P21/c monoclinic HfO2 with 12.5% Al and 6.25% Ti cation-site substitution and 3.12% compensating O-site vacancies, zero external stress, random alloy modelled by one Hf26Al4Ti2O62 SQS | r2SCAN meta-GGA | average low-frequency dielectric constant at constant strain 18.0 | lowest eigenvalue of the clamped static dielectric tensor 15.5 | middle principal static relative permittivity at fixed strain 18.3 | highest principal static k value at fixed strain 20.1
gas-phase reaction MoOF4 + Si(OH)2(OSiH3)2 → Mo(OSi(OH)(OSiH3)2)(OH)F4, second reactant: a molecular model of a geminal silanol; surface modeled: silica | transition-state theory with Eckart tunneling on ωB97M-V//ωB97X-D3(BJ) (remark: not checked against measurements) | log10 P_rxn (per collision, T = 100 °C, high-pressure limit) -18.5 | log10 P_rxn (per collision, T = 200 °C, high-pressure limit) -16.2 | log10 P_rxn (per collision, T = 300 °C, high-pressure limit) -14.6 | log10 P_rxn (per collision, T = 400 °C, high-pressure limit) -13.4
conversion of adsorbed AlH(CH3)2 and adsorbed NiCl2 into adsorbed AlH(CH3)2Cl and adsorbed NiCl on Al/Ni-terminated NiAl(110) | RPBE//rev-vdW-DF2 (remark: only an estimate, as no saddle converged; further bonds break past the saddle) | transition-state energy relative to the separately adsorbed reactants 1.18 eV
gaseous CrBr4, name: chromium tetrabromide | binary-encounter-Bethe (BEB) theory on Hartree-Fock orbitals with an ωB97M-V threshold (remark: not checked against measurements; its ionization threshold is unsure; Hartree-Fock's electronic state may differ from DFT's) | ⟨σ_ion v⟩ for Maxwellian electrons at kT_e = 2 eV 4.3e-16 m³/s | ⟨σ_ion v⟩ for Maxwellian electrons at kT_e = 3 eV 3.9e-15 m³/s | ⟨σ_ion v⟩ for Maxwellian electrons at kT_e = 5 eV 2.6e-14 m³/s | ⟨σ_ion v⟩ for Maxwellian electrons at kT_e = 10 eV 1.3e-13 m³/s
diamond cubic silicon, As-vacancy complex (V_Si–As_Si), M_tot = 0 μ_B at q = +1, M_tot = 1 μ_B at q = 0 | DD-r2SCAN (remark: such values missed their lab check) | vertical PL energy, conduction band electron captured by the defect at q = +1 0.83 eV | vertical defect-to-conduction-band transition energy, initial charge 0 1.11 eV | E_abs for hole photoemission to the valence band from q = +1 (vertical) 0.32 eV
*Ti(CH3) → *Ti(CH2) + *H on Al3Ti(110) (Al-terminated) | harmonic transition-state theory on rev-vdW-DF2 (remark: this method missed its lab check on barriers; the barrier may be too low, as DFT didn't follow the whole path) | log10(kf/s⁻¹) at 200 °C 5.8 | log10(kf/s⁻¹) at 300 °C 7.0 | log10(kf/s⁻¹) at 400 °C 7.8
N_O defect in a-In-Ga-Zn-O with a cation ratio of In:Ga:Zn = 2:3:1, O site, first shell in the undefected cell: 2 Ga at 1.87, 2.04 Å + 2 In at 2.26, 2.41 Å | HSE06 (relaxed in HSE06) (remark: a learned potential made the glass; not checked against measurements, and a related check on crystals missed; the RPA puts such levels lower in energy; one site in one model; may include the glass's own relaxation) | (1-/1+) thermodynamic transition level below the conduction band edge 1.27 eV
gaseous ReOBr, name: bromooxorhenium | CCSD(T)//ωB97X-D3(BJ) (remark: not checked against measurements) | ionisation energy (vertical) 8.80 eV | AIE 8.79 eV | EA_v 1.84 eV | adiabatic electron affinity (EA_a) 2.23 eV | vertical detachment energy (VDE) of the anion 2.38 eV